Within DD-r2SCAN, the Pt(Si)–S(Si) complex in diamond cubic Si (space group Fd-3m, No. 227) (net spin 1 μB at charge -1 and 0 μB at charge -2, in a metastable form at charge -1) (remark: it has rearranged away from the named sites; one charge is never the lowest (negative U)) is found to have a generalized coordinate change ΔQ, charge states -1/-2 of 3.09 amu^½ Å and a maximum atomic displacement between charge states -1 and -2 of 0.16 Å.
In(Hf) in orthorhombic hafnium oxide (HfO2) (space group Pca21, No. 29) (net spin 2 μB at charge +1 and 1 μB at charge 0) was studied in HISS (remark: the same atoms are lower as another defect), where its generalized coordinate change ΔQ, charge states +1/0 equals 3.47 amu^½ Å and its maximum atomic displacement between charge states +1 and 0 equals 0.17 Å.
Within HSE06, the Mg(Al)–Va(Al) complex in wurtzite AlN (space group P63mc, No. 186) (net spin 2 μB at charge +2 and 1 μB at charge +1, in a metastable form at charge +1) (remark: the same atoms are lower as another defect; one charge is never the lowest (negative U)) is found to have a generalized coordinate change ΔQ, charge states +2/+1 of 1.15 amu^½ Å and a maximum atomic displacement between charge states +2 and +1 of 0.11 Å.
The P(C)–C(i) complex in 4H-CSi (on the quasi-cubic site of C, net spin 1 μB at charge +2 and 0 μB at charge +1, in a metastable form at charge +1) was studied in DD-r2SCAN (remark: the pair isn't bound at some charges), where its generalized coordinate change ΔQ, charge states +2/+1 equals 1.46 amu^½ Å and its maximum atomic displacement between charge states +2 and +1 equals 0.32 Å.
Co on Ti's site in anatase TiO2 (space group I41/amd) (net spin 3 μB at charge 0 and 4 μB at charge -1, in a metastable form at charge 0) was studied in HSE06 (remark: the same atoms are lower as another defect), where its generalized coordinate change ΔQ, charge states 0/-1 equals 2.83 amu^½ Å and its maximum atomic displacement between charge states 0 and -1 equals 0.28 Å.
Va(Si) in zircon-type O4SiZr (net spin 1 μB at charge -1 and 0 μB at charge -2, in a metastable form at charge -2) was studied in HISS (remark: one charge is never the lowest (negative U)), where its generalized coordinate change ΔQ, charge states -1/-2 equals 6.30 amu^½ Å and its maximum atomic displacement between charge states -1 and -2 equals 0.75 Å.
Pd on Zr's site in monoclinic ZrO2 (space group P21/c) (net spin 1 μB at charge -1 and 0 μB at charge -2, in a metastable form at charge -1) was studied in HISS, where its generalized coordinate change ΔQ, charge states -1/-2 equals 4.41 amu^½ Å and its maximum atomic displacement between charge states -1 and -2 equals 0.36 Å.
Within DD-r2SCAN, the Sb(Si)–Va(Si) complex in zinc-blende GeSi (an ordered alloy, net spin 0 μB at charge +1 and 1 μB at charge 0) (remark: the same atoms are lower as another defect; the spin is unsure) is found to have a generalized coordinate change ΔQ, charge states +1/0 of 2.24 amu^½ Å and a maximum atomic displacement between charge states +1 and 0 of 0.11 Å.
an O vacancy near the interface of amorphous HfO2 on monolayer MoS2 (6.1 Å into the amorphous HfO2 from interface 2, at a site bonded to 3 Hf) was studied in HSE06+D3(BJ) (remark: one site in one model; one charge is only metastable; not converged with the cell's size; a lower structure may be missing; this method missed its lab check; includes rebonding), where its offset ΔQ of the potential energy minima in the configuration coordinate diagram, +2/0 equals 20.7 amu^½ Å.
Within HISS, a vacancy of Zn in zinc-blende ZnSe (space group F-43m) (net spin 0 μB at charge 0 and 1 μB at charge -1, in a metastable form at charge -1) is found to have a generalized coordinate change ΔQ, charge states 0/-1 of 13.52 amu^½ Å and a maximum atomic displacement between charge states 0 and -1 of 0.95 Å.
Within r²SCAN, the Hf(Si)–O(i) complex in beta-N4Si3 (net spin 1 μB at charge -1 and 0 μB at charge -2, in a metastable form at charge -1) (remark: one charge is never the lowest (negative U)) is found to have a generalized coordinate change ΔQ, charge states -1/-2 of 1.40 amu^½ Å and a maximum atomic displacement between charge states -1 and -2 of 0.11 Å.
The Si(Zn)–Va(O) complex in zincite (OZn) (net spin 1 μB at charge +3 and 0 μB at charge +2) was studied in HSE06 (remark: one charge is never the lowest (negative U); the pair isn't bound at some charges), where its generalized coordinate change ΔQ, charge states +3/+2 equals 4.64 amu^½ Å and its maximum atomic displacement between charge states +3 and +2 equals 0.31 Å.
Within HISS, the Si(Ga)–Va(In) complex in monoclinic indium gallium zinc oxide (InGaZnO4) (space group P2/m, No. 10) (with its cations ordered, on the In site with 6 O neighbours at a mean 2.19 Å, net spin 2 μB at charge +2 and 1 μB at charge +1) (remark: the same atoms are lower as another defect) is found to have a generalized coordinate change ΔQ, charge states +2/+1 of 3.15 amu^½ Å and a maximum atomic displacement between charge states +2 and +1 of 0.21 Å.
Within HSE06, Sb(Y) in cubic O3Y2 (on the Y site with 6 O neighbours at a mean 2.28 Å, net spin 0 μB at charge -2 and 1 μB at charge -3) (remark: it has rearranged away from the named sites; one charge is never the lowest (negative U)) is found to have a generalized coordinate change ΔQ, charge states -2/-3 of 8.81 amu^½ Å and a maximum atomic displacement between charge states -2 and -3 of 0.73 Å.
Re(Mg) in cubic magnesium oxide (MgO) (space group Fm-3m, No. 225) (net spin 3 μB at charge +2 and 2 μB at charge +1) was studied in HISS, where its generalized coordinate change ΔQ, charge states +2/+1 equals 1.07 amu^½ Å and its maximum atomic displacement between charge states +2 and +1 equals 0.10 Å.
Within HISS, a vacancy of Ge next to interstitial O in diamond-cubic Ge (space group Fd-3m) (net spin 1 μB at charge -1 and 0 μB at charge -2) is found to have a generalized coordinate change ΔQ, charge states -1/-2 of 2.59 amu^½ Å and a maximum atomic displacement between charge states -1 and -2 of 0.13 Å.
Within r²SCAN, interstitial W in α-Al2O3 (space group R-3c) (net spin 1 μB at charge -1 and 0 μB at charge -2) (remark: one charge is never the lowest (negative U)) is found to have a generalized coordinate change ΔQ, charge states -1/-2 of 1.34 amu^½ Å and a maximum atomic displacement between charge states -1 and -2 of 0.09 Å.
The Va(Si)–H(i) complex in α-quartz O2Si (net spin 0 μB at charge -1 and 1 μB at charge -2) was studied in HSE06 (remark: one charge is never the lowest (negative U)), where its generalized coordinate change ΔQ, charge states -1/-2 equals 6.94 amu^½ Å and its maximum atomic displacement between charge states -1 and -2 equals 1.10 Å.
Within HISS, Sb(Hf) in hafnium zirconium oxide (HfZrO4) (space group Pc, No. 7) (net spin 1 μB at charge 0 and 0 μB at charge -1) (remark: one charge is never the lowest (negative U)) is found to have a generalized coordinate change ΔQ, charge states 0/-1 of 2.33 amu^½ Å and a maximum atomic displacement between charge states 0 and -1 of 0.19 Å.
Within DD-r2SCAN, Bi(La) in hexagonal La2O3 (space group P-3m1, No. 164) (net spin 1 μB at charge +1 and 0 μB at charge 0) (remark: one charge is never the lowest (negative U)) is found to have a generalized coordinate change ΔQ, charge states +1/0 of 2.26 amu^½ Å and a maximum atomic displacement between charge states +1 and 0 of 0.13 Å.
Within r²SCAN, the C(O)–H(i) complex in beta-Ga2O3 (on the O site with 3 Ga neighbours at a mean 1.91 Å, net spin 1 μB at charge +2 and 0 μB at charge +1, in a metastable form at charge +1) (remark: it has rearranged away from the named sites; one charge is never the lowest (negative U)) is found to have a generalized coordinate change ΔQ, charge states +2/+1 of 3.03 amu^½ Å and a maximum atomic displacement between charge states +2 and +1 of 0.54 Å.
Within HSE06, N(O) in rutile O2Sn (space group P42/mnm, No. 136) (net spin 1 μB at charge 0 and 0 μB at charge -1) is found to have a generalized coordinate change ΔQ, charge states 0/-1 of 2.40 amu^½ Å and a maximum atomic displacement between charge states 0 and -1 of 0.12 Å.
Within HSE06, interstitial O near the interface of Hf0.5Zr0.5O2/SiO2 on Si(001) (0.1 Å into the Si from interface 4, the lower (001) face of Si against SiO2, bonded to 2 Si at charge 0, bonded to 2 Si at charge -2) (remark: one site in one model; one charge is only metastable; the defect moves or rebonds away from this site; not converged with the cell's size; its depth differs with its charge; this method missed its lab check; includes rebonding) is found to have an offset ΔQ of the potential energy minima in the configuration coordinate diagram, 0/-2 of 20.2 amu^½ Å.
Within HISS, Ge on Ga's site next to a vacancy of Ga in wurtzite GaN (space group P63mc) (net spin 3 μB at charge +1 and 2 μB at charge 0) (remark: the spin is unsure) is found to have a generalized coordinate change ΔQ, charge states +1/0 of 1.84 amu^½ Å and a maximum atomic displacement between charge states +1 and 0 of 0.14 Å.
Within r²SCAN, Na(Ca) in cubic calcium fluoride (CaF2) (space group Fm-3m, No. 225) (net spin 2 μB at charge +1 and 1 μB at charge 0) (remark: one charge would lose its carrier to a band) is found to have a generalized coordinate change ΔQ, charge states +1/0 of 4.08 amu^½ Å and a maximum atomic displacement between charge states +1 and 0 of 0.48 Å.
Within HSE06, interstitial-type O defect near the boundary of non-crystalline ZrO2 on non-crystalline Al2O3 (4.9 Å into the amorphous Al2O3 from interface 1, bonded to 2 Al + 1 O at charge +2, bonded to 4 Al at charge -2) (remark: one site in one model; includes a wider rearrangement of the stack; this method missed its lab check; includes rebonding) is found to have an offset ΔQ of the potential energy minima in the configuration coordinate diagram, 0/-2 of 22.2 amu^½ Å.
interstitial O near the Si(001)/Si4O5N2 interface (2.7 Å into the amorphous Si4O5N2 from interface 1, bonded to 1 N + 1 Si at charge 0, bonded to 2 Si at charge -2) was studied in HSE06 (remark: one site in one model; not converged with the cell's size; this method missed its lab check; includes rebonding), where its offset ΔQ of the potential energy minima in the configuration coordinate diagram, 0/-1 equals 6.2 amu^½ Å.
interstitial O near the interface of amorphous HfO2 on amorphous Al2O3 (3.2 Å into the amorphous HfO2 from interface 2, bonded to 1 Al + 1 Hf + 1 O at charge +2, bonded to 1 Al + 2 Hf at charge -2) was studied in HSE06 (remark: one site in one model; its depth differs with its charge; this method missed its lab check; includes rebonding), where its offset ΔQ of the potential energy minima in the configuration coordinate diagram, 0/-2 equals 23.9 amu^½ Å.
The Mo(In)–H(i) complex in bixbyite In2O3 (space group Ia-3, No. 206) (on the In site with 6 O neighbours at a mean 2.19 Å, net spin 1 μB at charge +3 and 2 μB at charge +2) was studied in HSE06 (remark: the pair isn't bound at some charges), where its generalized coordinate change ΔQ, charge states +3/+2 equals 2.02 amu^½ Å and its maximum atomic displacement between charge states +3 and +2 equals 0.19 Å.
an O vacancy near the interface of SiO2 on Si(001) (model 3) (5.6 Å into the amorphous SiO2 from interface 1, at a site bonded to 2 Si) was studied in HSE06 (remark: one site in one model; one charge is only metastable; includes a wider rearrangement of the stack; not converged with the cell's size; this method missed its lab check; includes rebonding), where its offset ΔQ of the potential energy minima in the configuration coordinate diagram, +2/+1 equals 23.5 amu^½ Å.
Within HSE06+D3(BJ), an O vacancy near the interface of amorphous SiO2 on monolayer MoS2 (2.7 Å into the amorphous SiO2 from interface 1, at a site bonded to 2 Si) (remark: one site in one model; not converged with the cell's size; this method missed its lab check; includes rebonding) is found to have an offset ΔQ of the potential energy minima in the configuration coordinate diagram, +2/0 of 20.6 amu^½ Å.
Cu(Ga) in 3C-GaP (net spin 1 μB at charge -1 and 0 μB at charge -2) was studied in r²SCAN, where its generalized coordinate change ΔQ, charge states -1/-2 equals 1.44 amu^½ Å and its maximum atomic displacement between charge states -1 and -2 equals 0.06 Å.